Relaxed structures from a DFT study of interstitial H at the P core of the perfect 60° dislocation in InP (F-43m)

They can include metastable forms and reference structures, such as a clean host or a free molecule. Learned potentials proposed many of the starting structures, and made any amorphous part.

The defect in the dipole's cell (HIn288P288, charge +1), relaxed in r2SCAN:
577
Lattice="19.6787 -20.5315 -0.9592 23.5939 20.5315 0.4259 0 0 16.707" pbc="T T T"
P 23.941 -3.849 -0.063
In 19.063 -2.993 -0.06
In 26.351 -2.988 -0.06
P 21.719 -7.26 0.128
P 29.093 -7.186 0.131
In 24.123 -6.41 0.091
P 16.72 -3.898 0.055
P 31.579 -3.568 0.087
P 21.508 -17.536 0.217
In 23.96 -16.653 0.21
P 24.132 -14.088 0.226
In 26.574 -13.251 0.225
P 26.642 -10.666 0.188
In 21.78 -9.821 0.202
In 29.076 -9.798 0.207
In 16.919 -6.442 0.211
In 31.521 -6.224 0.186
P 11.408 -0.609 0.211
In 16.803 -16.685 0.277
P 16.948 -14.131 0.345
In 19.343 -13.249 0.269
P 19.383 -10.693 0.268
In 14.627 -9.864 0.408
P 14.561 -7.333 0.425
In 12.074 -3.08 0.449
In 34.205 -2.893 0.409
P 12.244 -10.714 0.545
H 14.631 -0.674 0.512
P 42.134 -0.47 0.59
In 37.466 0.435 0.622
In 9.833 -6.618 0.66
P 34.992 -0.413 0.699
P 7.416 -7.327 0.777
P 9.822 -4.125 0.832
P 37.997 2.956 0.776
In 5.342 -2.939 0.949
In 33.448 4.068 0.944
In 35.857 7.301 0.897
P 33.439 6.573 1.007
In 1.309 0.464 1.115
P 31.089 3.188 1.07
In 31.017 10.686 1.115
P 5.993 -0.444 1.163
In 8.488 0.399 1.205
P 9.165 2.896 1.19
In 11.736 3.579 1.203
P 11.76 6.234 1.223
In 28.659 7.355 1.176
P 14.204 9.812 1.243
P 28.619 9.879 1.212
P 26.31 6.422 1.301
In 14.176 7.194 1.298
P 21.481 9.806 1.338
In 16.641 10.663 1.316
In 23.879 10.688 1.307
P 16.725 13.248 1.323
P 23.947 13.244 1.35
In 26.339 14.147 1.306
P 16.838 2.93 1.401
In 19.253 3.823 1.446
In 26.447 3.878 1.351
P 19.105 6.383 1.368
In 21.513 7.245 1.361
In 19.172 14.087 1.366
P 19.401 16.65 1.437
P 26.534 16.697 1.405
In 21.859 17.541 1.444
P 24.105 2.958 1.457
In 17.411 0.421 1.647
P 22.163 -0.466 1.711
P 29.324 -0.419 1.706
In 24.528 0.426 1.699
P 15.143 -0.705 1.838
P 20.296 -3.859 2.045
In 22.676 -2.99 2
In 31.422 0.863 2.022
P 27.684 -3.802 2.064
In 30.125 -2.893 2.113
P 25.378 -7.244 2.19
In 20.497 -6.412 2.212
In 27.8 -6.379 2.202
In 15.587 -3.199 2.223
In 20.349 -16.664 2.312
In 22.935 -13.233 2.315
P 22.992 -10.668 2.292
P 30.276 -10.729 2.302
In 25.412 -9.817 2.27
P 18.118 -7.288 2.306
P 32.732 -7.167 2.296
P 17.931 -17.574 2.356
P 20.521 -14.107 2.351
In 15.804 -13.243 2.445
In 18.194 -9.836 2.36
In 35.204 -6.393 2.449
P 15.81 -10.704 2.486
In 13.354 -6.505 2.519
P 13.23 -3.98 2.515
P 35.393 -3.814 2.504
In 37.911 -2.996 2.571
In 11.047 -9.921 2.651
P 11.009 -7.413 2.731
P 38.563 -0.489 2.701
In 41.014 0.428 2.686
In 34.045 0.683 2.832
In 6.282 -6.447 2.884
In 8.763 -3.185 2.943
In 36.946 3.92 2.878
P 6.366 -3.911 3.015
P 34.553 3.165 3.012
P 37.01 6.447 2.971
In 32.256 7.373 3.112
P 2.429 -0.429 3.205
In 29.914 4.052 3.17
P 32.215 9.885 3.187
P 9.492 -0.737 3.299
In 4.886 0.472 3.253
P 13.12 2.859 3.324
P 5.462 2.997 3.257
In 7.965 3.806 3.285
P 8.096 6.386 3.275
P 29.864 6.559 3.252
In 10.562 7.182 3.303
In 13.004 10.74 3.317
In 27.443 10.724 3.313
P 27.644 3.01 3.445
P 15.446 6.358 3.403
In 17.869 7.229 3.45
In 25.112 7.279 3.392
P 17.858 9.804 3.411
P 25.065 9.828 3.389
In 20.28 10.661 3.428
P 27.479 13.261 3.38
In 22.777 14.109 3.447
In 13.477 0.302 3.472
In 15.557 3.773 3.468
In 22.893 3.842 3.531
P 22.732 6.395 3.452
P 20.361 13.227 3.453
P 23.005 16.665 3.527
In 25.423 17.586 3.507
P 20.511 2.962 3.556
P 18.594 -0.464 3.792
P 25.762 -0.471 3.823
In 20.958 0.428 3.785
In 28.079 0.499 3.755
P 23.942 -3.848 4.114
In 19.096 -2.985 4.124
In 26.352 -2.987 4.116
P 21.719 -7.26 4.306
P 29.093 -7.189 4.305
In 24.124 -6.409 4.267
P 16.781 -3.948 4.317
P 31.58 -3.569 4.263
P 21.508 -17.536 4.396
In 23.961 -16.654 4.389
P 24.133 -14.089 4.403
In 26.577 -13.253 4.401
In 19.343 -13.248 4.445
P 19.382 -10.693 4.445
P 26.642 -10.668 4.364
In 21.779 -9.821 4.38
In 29.078 -9.803 4.377
In 16.934 -6.483 4.422
In 31.521 -6.225 4.36
P 11.388 -0.663 4.43
In 16.803 -16.685 4.454
P 16.948 -14.131 4.523
In 14.623 -9.857 4.585
P 14.556 -7.326 4.596
In 12.072 -3.112 4.627
In 34.207 -2.892 4.584
P 12.243 -10.713 4.726
In 9.823 -6.621 4.838
P 42.133 -0.468 4.772
In 37.472 0.434 4.797
P 35.002 -0.416 4.875
P 7.409 -7.332 4.955
P 9.806 -4.131 4.998
P 37.998 2.955 4.952
In 5.352 -2.934 5.124
In 33.446 4.068 5.123
In 35.856 7.302 5.076
P 31.088 3.188 5.247
P 33.438 6.574 5.185
P 6.028 -0.445 5.334
In 1.309 0.464 5.3
In 31.015 10.683 5.292
In 8.548 0.39 5.364
P 9.204 2.899 5.364
In 11.781 3.62 5.413
P 11.769 6.259 5.405
In 28.658 7.353 5.355
P 14.208 9.823 5.42
P 28.617 9.877 5.389
In 26.447 3.88 5.527
P 19.113 6.386 5.546
P 26.31 6.424 5.478
In 14.187 7.208 5.477
In 21.518 7.25 5.539
P 21.485 9.81 5.515
In 16.645 10.671 5.494
In 23.884 10.691 5.485
P 23.951 13.247 5.526
P 16.727 13.254 5.5
In 19.174 14.091 5.545
In 26.344 14.15 5.482
P 14.928 -0.563 5.615
P 16.856 2.953 5.592
P 24.105 2.959 5.633
In 19.267 3.823 5.629
P 19.402 16.653 5.616
P 26.543 16.699 5.582
In 21.86 17.543 5.625
In 17.268 0.407 5.806
P 22.188 -0.467 5.903
P 29.32 -0.42 5.884
In 24.546 0.431 5.885
P 20.309 -3.857 6.235
P 27.684 -3.8 6.24
In 22.688 -2.992 6.184
In 31.42 0.86 6.192
In 15.505 -3.006 6.318
In 30.125 -2.893 6.288
In 25.412 -9.816 6.444
P 25.378 -7.242 6.366
In 20.504 -6.409 6.392
In 27.8 -6.377 6.375
P 17.93 -17.573 6.534
In 20.347 -16.662 6.489
P 20.52 -14.105 6.528
In 22.934 -13.231 6.49
P 22.992 -10.666 6.469
P 30.276 -10.719 6.478
In 18.199 -9.849 6.548
P 18.134 -7.306 6.507
P 32.733 -7.16 6.473
In 15.803 -13.24 6.621
In 35.205 -6.388 6.626
P 15.809 -10.701 6.661
In 13.368 -6.49 6.699
P 13.228 -3.966 6.702
P 35.393 -3.81 6.682
In 37.91 -2.994 6.748
In 11.049 -9.906 6.83
P 11.017 -7.395 6.909
P 38.559 -0.486 6.882
In 41.011 0.43 6.865
In 34.043 0.681 7.002
In 6.286 -6.439 7.061
In 8.779 -3.169 7.116
In 36.946 3.919 7.054
P 37.01 6.446 7.149
P 6.38 -3.902 7.191
P 34.553 3.163 7.188
In 29.915 4.051 7.348
In 32.258 7.378 7.29
P 2.45 -0.428 7.382
In 4.918 0.467 7.424
P 5.473 2.997 7.431
In 7.98 3.802 7.45
P 8.1 6.385 7.45
P 29.867 6.56 7.43
P 32.218 9.891 7.365
P 9.526 -0.723 7.49
P 13.134 2.849 7.516
In 10.562 7.195 7.48
In 13.004 10.748 7.492
In 27.445 10.728 7.49
In 13.55 0.269 7.557
P 27.644 3.013 7.622
In 15.553 3.787 7.646
P 15.45 6.372 7.583
P 22.735 6.395 7.63
In 17.875 7.235 7.625
In 25.114 7.281 7.57
P 17.863 9.81 7.587
P 25.069 9.831 7.566
In 20.284 10.666 7.605
P 20.366 13.231 7.63
P 27.483 13.266 7.557
In 22.783 14.112 7.624
P 20.516 2.965 7.739
In 22.897 3.842 7.71
P 23.014 16.668 7.704
In 25.435 17.589 7.685
P 18.559 -0.463 7.925
In 20.929 0.426 7.942
In 28.084 0.503 7.938
P 25.768 -0.47 8.01
P 23.948 -3.848 8.298
In 19.067 -2.979 8.292
In 26.357 -2.987 8.297
In 24.127 -6.408 8.446
P 16.727 -3.888 8.413
P 31.579 -3.566 8.441
P 26.642 -10.666 8.538
In 29.073 -9.787 8.548
P 21.723 -7.258 8.488
P 29.092 -7.179 8.48
In 31.522 -6.221 8.537
P 21.509 -17.535 8.57
In 16.802 -16.684 8.631
In 23.962 -16.653 8.557
P 24.132 -14.088 8.576
In 19.344 -13.251 8.626
In 26.575 -13.252 8.571
P 19.387 -10.697 8.631
In 21.782 -9.819 8.559
In 16.918 -6.428 8.576
P 11.438 -0.621 8.593
P 16.948 -14.13 8.699
In 14.626 -9.852 8.761
P 14.559 -7.32 8.775
In 12.072 -3.078 8.805
In 34.204 -2.892 8.763
P 12.246 -10.709 8.9
P 42.139 -0.468 8.945
In 9.828 -6.602 9.015
In 37.463 0.436 8.976
P 7.416 -7.322 9.132
P 34.989 -0.412 9.053
P 37.997 2.956 9.13
P 9.813 -4.108 9.182
In 5.368 -2.927 9.301
In 33.448 4.07 9.298
In 35.857 7.305 9.252
P 31.09 3.19 9.425
P 33.441 6.576 9.362
P 6.06 -0.441 9.515
In 1.316 0.465 9.47
P 9.211 2.916 9.545
In 28.659 7.358 9.531
In 31.018 10.692 9.469
In 8.594 0.404 9.556
In 11.79 3.627 9.58
P 11.769 6.269 9.579
P 14.209 9.833 9.596
P 28.621 9.883 9.566
P 14.962 -0.581 9.726
In 26.447 3.88 9.705
P 19.116 6.39 9.722
P 26.311 6.425 9.655
In 14.185 7.221 9.65
In 21.521 7.252 9.716
P 21.488 9.813 9.692
In 16.648 10.675 9.67
In 23.886 10.693 9.662
P 16.729 13.257 9.677
P 23.956 13.25 9.704
In 19.176 14.092 9.721
In 26.349 14.153 9.659
P 16.856 2.953 9.767
P 24.106 2.96 9.812
In 19.264 3.827 9.806
P 19.404 16.655 9.791
P 26.556 16.703 9.761
In 21.862 17.544 9.798
In 17.288 0.407 9.965
P 22.16 -0.464 10.072
P 29.326 -0.417 10.063
In 24.526 0.428 10.058
P 20.29 -3.85 10.403
P 27.688 -3.8 10.42
In 22.672 -2.988 10.356
In 31.423 0.867 10.381
P 25.382 -7.243 10.545
In 15.523 -3.012 10.483
In 30.128 -2.892 10.469
P 22.995 -10.667 10.646
P 30.271 -10.695 10.648
In 25.415 -9.816 10.621
In 20.496 -6.403 10.567
In 27.803 -6.378 10.556
P 17.931 -17.573 10.709
In 20.349 -16.664 10.664
P 20.524 -14.108 10.707
In 22.937 -13.232 10.667
In 18.193 -9.828 10.717
P 18.118 -7.279 10.664
P 32.734 -7.157 10.65
In 15.805 -13.238 10.798
P 15.811 -10.699 10.837
In 35.206 -6.388 10.803
In 13.368 -6.483 10.875
P 13.234 -3.956 10.873
P 35.394 -3.81 10.858
In 37.912 -2.994 10.924
In 11.051 -9.905 11.004
In 41.013 0.43 11.037
P 11.02 -7.394 11.081
P 38.562 -0.487 11.054
In 6.296 -6.425 11.238
In 34.046 0.686 11.188
In 36.948 3.922 11.231
In 8.809 -3.141 11.307
P 37.012 6.449 11.324
P 6.405 -3.884 11.37
P 34.555 3.167 11.366
In 29.914 4.056 11.524
In 32.259 7.38 11.466
P 32.221 9.893 11.54
P 2.449 -0.427 11.555
In 4.914 0.471 11.585
P 5.465 3 11.604
In 7.967 3.807 11.623
P 8.094 6.391 11.623
P 29.867 6.564 11.606
In 10.546 7.229 11.633
P 9.568 -0.676 11.725
In 13.646 0.302 11.65
P 13.127 2.867 11.692
In 25.113 7.283 11.747
P 25.071 9.834 11.744
In 27.449 10.734 11.667
In 13.006 10.752 11.67
P 27.492 13.274 11.735
P 27.645 3.013 11.799
In 15.547 3.803 11.808
P 15.45 6.383 11.756
P 22.734 6.395 11.808
In 17.877 7.238 11.8
P 17.863 9.812 11.764
In 20.284 10.667 11.781
P 20.366 13.232 11.806
In 22.783 14.112 11.799
P 20.512 2.965 11.915
In 22.895 3.841 11.887
P 23.013 16.669 11.879
In 25.433 17.59 11.856
P 18.527 -0.459 12.119
In 20.908 0.424 12.123
In 28.078 0.501 12.11
P 25.761 -0.471 12.179
P 23.941 -3.848 12.468
In 19.065 -2.974 12.47
In 26.351 -2.988 12.471
In 24.125 -6.409 12.62
P 16.724 -3.882 12.594
P 31.582 -3.567 12.619
P 21.508 -17.536 12.747
In 23.959 -16.652 12.735
In 26.576 -13.249 12.75
P 26.643 -10.665 12.717
In 21.781 -9.819 12.733
In 29.076 -9.795 12.735
P 21.72 -7.259 12.658
P 29.094 -7.184 12.662
In 31.522 -6.222 12.717
P 11.559 -0.633 12.726
In 16.805 -16.684 12.807
P 24.134 -14.088 12.755
In 19.344 -13.247 12.798
P 19.384 -10.691 12.798
In 16.918 -6.425 12.752
P 16.949 -14.13 12.874
In 14.627 -9.853 12.936
P 14.559 -7.32 12.948
In 34.208 -2.891 12.939
In 12.097 -3.128 13
P 12.246 -10.709 13.075
P 42.135 -0.468 13.12
In 9.832 -6.609 13.187
P 35.003 -0.415 13.229
In 37.473 0.435 13.151
P 7.418 -7.322 13.308
P 37.999 2.956 13.306
P 9.819 -4.113 13.364
In 35.857 7.305 13.428
In 5.363 -2.931 13.474
In 33.447 4.07 13.476
P 33.44 6.576 13.538
In 1.31 0.464 13.642
P 31.089 3.188 13.599
In 31.019 10.691 13.644
P 6.037 -0.436 13.689
P 9.189 2.919 13.719
In 11.74 3.737 13.712
P 11.751 6.336 13.735
In 28.659 7.357 13.708
P 28.621 9.882 13.743
In 8.538 0.406 13.762
P 26.311 6.424 13.832
In 14.191 7.221 13.83
P 14.209 9.832 13.775
In 16.647 10.674 13.848
In 23.883 10.691 13.838
In 26.346 14.153 13.834
P 14.897 -0.568 13.933
P 16.848 2.964 13.93
In 26.446 3.88 13.882
P 19.109 6.387 13.9
In 21.516 7.249 13.893
P 21.485 9.81 13.869
P 23.953 13.248 13.879
P 16.728 13.256 13.854
In 19.175 14.091 13.897
P 26.55 16.704 13.934
P 24.105 2.958 13.988
In 19.265 3.825 13.984
P 19.403 16.654 13.968
In 21.86 17.544 13.973
P 22.165 -0.468 14.239
P 29.322 -0.42 14.236
In 17.232 0.429 14.15
In 24.529 0.427 14.231
In 22.673 -2.993 14.531
In 31.422 0.861 14.545
P 20.291 -3.855 14.576
P 27.684 -3.802 14.595
In 30.125 -2.893 14.643
P 25.379 -7.243 14.72
In 20.498 -6.407 14.741
In 27.8 -6.379 14.734
In 15.501 -3.009 14.653
In 20.348 -16.663 14.841
In 22.936 -13.232 14.844
P 22.993 -10.667 14.822
P 30.274 -10.714 14.837
In 25.413 -9.817 14.8
P 18.122 -7.288 14.833
P 32.733 -7.162 14.829
P 17.931 -17.573 14.887
P 20.522 -14.105 14.881
In 18.194 -9.836 14.89
In 15.805 -13.241 14.973
P 15.81 -10.702 15.012
In 35.205 -6.39 14.981
P 35.393 -3.811 15.035
In 13.372 -6.507 15.058
P 13.238 -3.98 15.072
In 37.911 -2.995 15.101
In 12.849 0.343 15.122
In 11.049 -9.911 15.18
P 38.561 -0.487 15.234
In 41.012 0.429 15.216
P 11.018 -7.401 15.257
In 6.279 -6.451 15.415
In 34.044 0.681 15.356
In 36.947 3.92 15.407
P 6.36 -3.915 15.549
In 8.758 -3.204 15.485
P 34.554 3.163 15.541
P 37.011 6.446 15.5
In 32.257 7.377 15.642
P 2.436 -0.43 15.729
In 29.915 4.05 15.7
P 32.218 9.89 15.716
In 4.894 0.474 15.766
P 13.027 2.861 15.774
P 5.461 3 15.783
In 7.961 3.816 15.801
P 8.093 6.394 15.806
P 29.867 6.558 15.782
In 10.554 7.203 15.847
In 27.442 10.723 15.843
P 9.456 -0.756 15.884
P 15.425 6.325 15.935
In 25.11 7.278 15.924
P 17.852 9.791 15.94
P 25.065 9.827 15.92
In 13.004 10.746 15.851
P 27.476 13.261 15.911
P 27.644 3.011 15.975
In 15.505 3.723 15.972
P 22.73 6.391 15.983
In 17.851 7.211 15.978
In 20.274 10.655 15.958
P 20.36 13.222 15.982
In 22.777 14.107 15.975
In 25.427 17.586 16.032
P 20.51 2.958 16.091
In 22.893 3.837 16.064
P 23.007 16.664 16.054
P 18.542 -0.475 16.26
In 20.921 0.417 16.287
In 28.08 0.501 16.287
P 25.763 -0.472 16.354
